{"formula": "Cd4TeSe2S", "sg": "I-42m", "case": "Te vacancy", "xc": "hybrid DFT (HSE06)", "remark": "further charges may be stable", "transition level above valence band (+2/0) [eV]": 1.23, "transition level below conduction band (+2/0) [eV]": 0.32}
{"formula": "InGa2As3", "sg": "Cc, monoclinic", "case": "Ga-site Mg, site 4a at 0.5 0.25 -0.0, in the growth that favours it most", "xc": "r2SCAN+rVV10 with HSE06 band edges", "formation energy with Fermi level in mid gap [eV]": 0.42}
{"formula": "Ag5BiO4", "sg": "P21/c", "case": "(010) surface, ending in half a plane of Ag over O, from the bulk band edges", "xc": "DFT (r2SCAN)", "electron affinity [eV]": 3.02}
{"formula": "wurtzite AlN", "sg": "P6_3mc, hexagonal", "case": "N-site C next to Al-site Zr", "xc": "PBE0", "binding energy (positive if they attract) (C_N(0) + Zr_Al(+1) → C_N–Zr_Al(+1)) [eV]": 0.41, "binding energy (positive if they attract) (C_N(-1) + Zr_Al(+1) → C_N–Zr_Al(0)) [eV]": 0.96, "binding energy (positive if they attract) (C_N(-1) + Zr_Al(0) → C_N–Zr_Al(-1)) [eV]": 0.04}
{"formula": "CaFe3O(PO4)3", "sg": "P21/m", "case": "(001) surface, ending in O over 3 O, from the bulk band edges", "xc": "hybrid DFT (HSE06)", "ionization potential [eV]": 9.35}
{"formula": "(100) Bi7O5F11 surface", "sg": "C2, monoclinic", "case": "F termination above BiF, from the bulk band edges", "xc": "hybrid DFT (HSE06)", "electron affinity [eV]": 2.36}
{"formula": "(001) TiNbIr2 surface", "sg": "P4/mmm, tetragonal", "case": "half a layer of Ti termination above Ir", "xc": "DFT (r2SCAN)", "tensile surface stress averaged over directions [N/m]": 4.6}
{"formula": "LaTi0.75Co0.25O3", "sg": "Pnma", "case": "random alloy", "xc": "r2SCAN+U", "mean sizes of spin moments in atomic spheres (Ti) [μB]": 0.38, "mean sizes of spin moments in atomic spheres (Co) [μB]": 2.41}
{"formula": "MnCo3Ga2", "sg": "P-3m1", "case": "(0001) surface, ending in Co over Ga", "xc": "DFT (r2SCAN)", "work function [eV]": 4.02}
{"formula": "pseudowollastonite-type BaGeO3", "sg": "C2/c, monoclinic", "case": "Ge-site Al, site 4e at 0 0.83 0.25", "xc": "r2SCAN with HSE06 band edges", "zero phonon line (electron capture at charge 0) [eV]": 3.87, "relaxation energy (electron capture at charge 0) [eV]": 0.94, "mean phonon energy (electron capture at charge 0) [meV]": 48, "lower bound on the Huang Rhys factor (electron capture at charge 0)": 19.5, "classical barrier to nonradiative capture (electron capture at charge 0) [eV]": 2.29, "emission peak if radiative (electron capture at charge 0) [eV]": 2.93}
{"formula": "Li2HfO3", "sg": "C2/c, monoclinic", "case": "Hf-on-Li antisite, site 4e at 0 0.24 0.25", "xc": "r2SCAN with HSE06 band edges", "remark": "further charges may be stable", "zero phonon line (hole capture at charge +1) [eV]": 4.90, "relaxation energy (hole capture at charge +1) [eV]": 0.87, "mean phonon energy (hole capture at charge +1) [meV]": 64, "lower bound on the Huang Rhys factor (hole capture at charge +1)": 13.6, "classical barrier to nonradiative capture (hole capture at charge +1) [eV]": 4.67, "emission peak if radiative (hole capture at charge +1) [eV]": 4.03}
{"formula": "(310) Mg4Ni surface", "sg": "I4/m, tetragonal", "case": "Mg termination above Mg and Ni", "xc": "DFT (r2SCAN)", "surface energy [J/m²]": 0.87}